Computed values

[HSEsol] monoclinic C3N2H4I (No. 12), sheet, 2-layer slab: calculated band gap = 3.70 eV
[rev-vdW-DF2] hexagonal W2TiMoTe8 (No. 187), neutral vacancy on the Te sublattice (VTe) (site 4 of 4), vs. pure elements, 36 atoms/cell (remark: doubtful: it includes the strain energy of another functional's geometry): energy of formation = 0.31 eV
[DFT-r2SCAN] cubic Ti6Ru7Al16 (No. 225), neutral Al antisite on the Ti site (AlTi), supercell of 29 atoms: average outward displacement of the defect's nearest neighbors = -0.128 Å, maximum atomic displacement in the host lattice = 0.411 Å
[DFT-HSE06] InPbClI2, Te substituting for I in a sheet, 25% Te (remark: doubtful): calculated largest spacing between adjacent energy levels near the Fermi level = 0.831 eV, total spin moment per cell = 0.203 Bohr magnetons, largest local magnetic moment (spin contribution) = 0.061 Bohr magnetons
[DFT-PBEsol] monoclinic MgAg8Sn2 (110) (No. 12), 3.9-Å-thick slab: D(E) averaged from about 0.2 eV below to about 0.2 eV above EF = 0.414 states/eV per atom
[DFT-r2SCAN] orthorhombic Ca2NbN3 (No. 36), neutral interstitial H atom (H_i), supercell of 36 atoms: total spin moment per cell = 1 Bohr magnetons, largest local magnetic moment (spin contribution) = 0.178 Bohr magnetons
[DFT-r2SCAN] rhombohedral V3Cr2Al2 (No. 166) (remark: doubtful): D(E) averaged from about 0.4 eV below to about 0.4 eV above EF = 0.609 states/eV per atom, spin polarization ratio near the Fermi energy = 25.63 %, largest local magnetic moment (spin contribution) = 2.210 Bohr magnetons
[DD-RSH-CAM] rhombohedral Li7TaO6 (No. 146), Ge incorporated on the Li sublattice (GeLi) (site 1 of 3), 1/14 substitution (remark: doubtful: the run may have ended in a false, metastable or unconverged electronic or spin state): calculated largest spacing between adjacent energy levels near the Fermi level = 3.168 eV, calculated energy separation between the highest filled and lowest empty states = 0.000 eV